Computed values

## In2SnBi2 in C2/m, -0.5% biaxial strain in the (100) plane
DFT-PBEsol results
average in-plane normal stress (+ tensile, − compressive): -0.394 GPa

## WRu3Al2 in P4/mmm, +1% biaxial strain in the (100) plane
PET-OMat-S (machine-learned potential) results
average in-plane normal stress (+ tensile, − compressive): 3.142 GPa